{"compound": "MgV4O10", "space_group": "P-1, #2", "method": "r2SCAN+U", "magnetization M [Bohr magnetons per atom]": 0.13}
{"compound": "MgV2(PO4)2", "space_group": "C2/c, #15", "method": "r2SCAN+U", "magnetization M [Bohr magnetons per atom]": 0.00}